formula & space group & case & theory & result \\
\hline
IrSc6As2 & P-62m, hexagonal & (10-10) facet, 6.3 Å thick film & HSE06 hybrid DFT & work function φ 3.12 eV \\
InSc5YN7 & R3m, rhombohedral & substitutional Ti impurity at the Sc site (site 2 of 5), 1 of 15 replaced & PET-OMat-S (machine-learned potential) & substitution energy 0.47 eV \\